DFT results

## Sc4C2SSe in P-6m2, N substituting for C, 1 in 8
r2SCAN meta-GGA results
energy of substitution: -2.44 eV

## Ag2AlTe3 in Cc
r2SCAN meta-GGA results
calculated E_g: 0.00 eV

## Tl2PtCl6 in Fm-3m, (111) surface, 16.8 Å film
HSE12s results
calculated minimum direct band gap: 3.210 eV

## YTaN2O in Pmc2_1
SevenNet-l3i5 (machine-learned potential) results
atomic volume: 13.4 Å³ per atom

## CaZrIr2 in P4/mmm, neutral Ca_Zr defect, 32 atoms/cell
GGA-PBEsol results
D(E) averaged from about 0.4 eV below to about 0.4 eV above E_F: 0.368 states/eV per atom

## Ga4N3P in Pm, O_N defect (site 3 of 3), on 1 of 12 sublattice sites
GGA-PBEsol results
energy of substitution: -1.31 eV

## UIrSn in P-62m
GGA-PBEsol results
D(E) averaged from about 0.4 eV below to about 0.4 eV above E_F: 1.860 states/eV per atom
degree of spin polarisation around E_F: 77.61 %
largest atomic spin magnetic moment: 1.855 μ_B

## Mg2ZnSSe2 in Cmc21, (100) surface, 18.5 Å film
r2SCAN meta-GGA results
ionization energy: 6.30 eV

## BeHg2Te3(100) slab in Cmc2_1, film thickness 6.5 Å
GAM results
remark: doubtful: it includes the strain energy of another functional's geometry
E_surf: 0.08 J/m^2

## CaMg2Cu2, (010) film, about 9 Å thick (on the ordered crystal's own axes), with Cd for the outermost Mg
GGA-PBEsol results
mean nearest-neighbour distance: 2.662 angstrom
thickness d from the bottommost to the topmost atom: 6.496 angstrom
nearest-neighbor distance between a substituted site and the rest of the film: 2.654 angstrom

## MgYPdAu, slab model of the (110) surface, approx. thickness 12 Å, Zn instead of the outermost Au
HSE06 hybrid DFT results
D(E) averaged from about 0.2 eV below to about 0.2 eV above E_F: 0.529 states/eV per atom

## TiPtSe3Te in P3m1, neutral v_Se defect (site 1 of 3), 24-atom supercell, referenced to the pure elements
vdW-DF results
remark: doubtful: it includes the strain energy of another functional's geometry
energy of formation: 2.60 eV

## L12 NbRh3(111) slab, film thickness 4.4 Å
HSE12+SOC results
D(E) averaged from about 0.2 eV below to about 0.2 eV above E_F: 0.633 states/eV per atom

## BaSc4Al5(101) slab in P4/mmm, film thickness 13.6 Å
r2SCAN meta-GGA results
calculated E_g: 0.00 eV

## TaNbVW in F-43m
r2SCAN+SOC results
enthalpy of formation: 0.00 eV/atom

## RhCo2NiAl4 in R-3m
HSE06 hybrid DFT results
net magnetization: 0.28 μ_B/atom